Computed values

Nb1 Ni2 Sc1 (Pm), uniaxial [100] strain of +1.2% by DFT (PBE) -> density of states within about 0.2 eV of the Fermi level 0.750 states/eV per atom, mean Fermi velocity 2.028 10⁵ m/s
AlB2-type YB2, [1-100] axis strained by +1.5%, remaining dimensions unchanged by DFT (PBE) -> density of states within about 0.2 eV of the Fermi level 0.313 states/eV per atom, mean Fermi velocity 6.138 10⁵ m/s
zinc-blende GaBi, uniaxial [001] strain of -0.8% by PBEsol+D3(BJ) (remark: doubtful: the k-mesh, or the interpolation on it, may be too coarse) -> density of states within about 0.2 eV of the Fermi level 0.084 states/eV per atom
B2 Co1 Pd3 (Fmm2), using the CoNi3B2 cell parameters by DFT (PBEsol) -> density of states within about 0.2 eV of the Fermi level 0.558 states/eV per atom, largest spin moment on one atom 0.000 μB